First-principles data

Q: What does r²SCAN give for the (010) surface of Sr7Nb2O12 [P2/c]?
A: The adsorption energy of the undissociated H2 molecule with the r²SCAN meta-GGA is -0.14 eV.

Task: estimate the r²SCAN result for the (10-12) surface of LiNiSn [P63/mmc].
Answer: adsorption energy of the undissociated H2 molecule with the r²SCAN meta-GGA -0.33 eV

Task: estimate the r²SCAN result for the (100) surface plane of Co4GeP3 [P21/m].
Answer: adsorption energy of the undissociated H2 molecule with the r²SCAN meta-GGA -0.43 eV

Task: estimate the r²SCAN result for the (100) surface plane of BaLiKGeO4 [I-4].
Answer: adsorption energy of the undissociated H2 molecule with the r²SCAN meta-GGA -0.09 eV

Task: estimate the r²SCAN result for the (010) surface plane of IrTiO4 [Cmmm].
Answer: adsorption energy of the undissociated H2 molecule with the r²SCAN meta-GGA -0.18 eV

Task: estimate the r²SCAN result for the (111) surface of Mg3Pd20Si6 [F-43m].
Answer: adsorption energy of the undissociated H2 molecule with the r²SCAN meta-GGA -0.37 eV

Task: estimate the r²SCAN result for the (10-10) surface plane of Ga38As33 [P31m].
Answer: adsorption energy of the undissociated H2 molecule with the r²SCAN meta-GGA -0.08 eV

Q: What does r²SCAN give for the (110) surface plane of ordered Cd0.125Zn0.875Se [F-43m]?
A: The adsorption energy of the undissociated H2 molecule with the r²SCAN meta-GGA is -0.05 eV.

Task: estimate the r²SCAN result for the (100) surface plane of Cr2MnO4 [Fd-3m].
Answer: adsorption energy of the undissociated H2 molecule with the r²SCAN meta-GGA -0.17 eV

Task: estimate the r²SCAN result for the (001) surface of Sc4Se4S [I4/m].
Answer: adsorption energy of the undissociated H2 molecule with the r²SCAN meta-GGA -0.16 eV

Q: What does r²SCAN give for the (010) surface of Cs2Ir5O10 [P21/m]?
A: The adsorption energy of the undissociated H2 molecule with the r²SCAN meta-GGA is -0.10 eV.

Task: estimate the r²SCAN result for the (111) surface plane of Ga10ZnPdTi4 [Immm].
Answer: adsorption energy of the undissociated H2 molecule with the r²SCAN meta-GGA -0.46 eV

Q: What does r²SCAN give for the (100) surface of Zn2Mn2GaRhO8 [P43212]?
A: The adsorption energy of the undissociated H2 molecule with the r²SCAN meta-GGA is -0.77 eV.

Task: estimate the r²SCAN result for the (10-11) surface plane of Rh12GaSb11Se12 [P3].
Answer: adsorption energy of the undissociated H2 molecule with the r²SCAN meta-GGA -0.75 eV

Q: What does r²SCAN give for the (01-11) surface of Sc2O [P-3m1]?
A: The adsorption energy of the undissociated H2 molecule with the r²SCAN meta-GGA is -0.13 eV.

Task: estimate the r²SCAN result for the (100) surface of Na2MgGeO4 [I-4].
Answer: adsorption energy of the undissociated H2 molecule with the r²SCAN meta-GGA -0.20 eV

Task: estimate the r²SCAN result for the (511) surface plane of In2AuPdRh [Cmmm].
Answer: adsorption energy of the undissociated H2 molecule with the r²SCAN meta-GGA -0.54 eV

Task: estimate the r²SCAN result for the (0001) surface plane of Ti4RhSe8 [P-3m1].
Answer: adsorption energy of the undissociated H2 molecule with the r²SCAN meta-GGA -0.33 eV

Q: What does r²SCAN give for the (110) surface plane of ordered In0.25Ga1.75O3 [P-1]?
A: The adsorption energy of the undissociated H2 molecule with the r²SCAN meta-GGA is -0.08 eV.

Q: What does r²SCAN give for the (100) surface plane of B-Ta2O5 [C2/c]?
A: The adsorption energy of the undissociated H2 molecule with the r²SCAN meta-GGA is -0.13 eV.

Task: estimate the r²SCAN result for the (10-14) surface plane of Rb6OSeF2 [R-3].
Answer: adsorption energy of the undissociated H2 molecule with the r²SCAN meta-GGA -0.10 eV

Q: What does r²SCAN give for the (010) surface plane of NbTaZnO6 [C2/m]?
A: The adsorption energy of the undissociated H2 molecule with the r²SCAN meta-GGA is -0.19 eV.

Q: What does r²SCAN give for the (311) surface plane of ordered Zr0.5Ti0.5Sn2 [F222]?
A: The adsorption energy of the undissociated H2 molecule with the r²SCAN meta-GGA is -0.47 eV.

Q: What does r²SCAN give for the (11-20) surface of La2OSeF2 [P63/m]?
A: The adsorption energy of the undissociated H2 molecule with the r²SCAN meta-GGA is -0.16 eV.